First-principles data

Zn6S5Se in P3m1, No. 156; PBE; me*: 0.17 m_e
clinoenstatite-type magnesium metagermanate, [001] axis strained uniaxially by +2.4%; PBE; me*: 0.36 m_e
Bi2InSbSe6 in R3m, No. 160; LDA (remark: doubtful); me*: 0.22 m_e
Ge5SiP6 in Cm, No. 8, under uniaxial strain of +2.4% in the [100] direction, other dimensions fixed; LDA (remark: doubtful: the gap is so narrow that the bands may be inverted); me*: 0.28 m_e
Li4NCl in R-3m, No. 166, ε_biax = -2% in the (0001) plane; PBE (remark: doubtful); me*: 0.40 m_e
InGaSeTe in Ima2, No. 46; r2SCAN (remark: doubtful); me*: 0.24 m_e
SnGeS4 in P2/m; PBE+D3(BJ) (remark: doubtful); me*: 0.50 m_e
CdPbSe2 in P3m1; PBEsol; me*: 0.34 m_e
WMoSe2Te2 in P-6m2; PBE+D3(BJ); me*: 0.43 m_e
NaAgGeO3 in Pmm2; vdW-DF; me*: 0.33 m_e
antimony sulfobromide (SbSBr) in Pnma, No. 62, (100) in-plane biaxial strain of +2.4%, no out-of-plane cell relaxation; LDA (remark: doubtful: the k-points may have missed a band edge, or a crossing of bands); me*: 0.35 m_e
orthorhombic NaH2N, [001] axis strained uniaxially by +4.5%; PBEsol+D3(BJ) (remark: doubtful: it relaxed to a cell whose proportions differ from the given one's by over 8%); me*: 0.40 m_e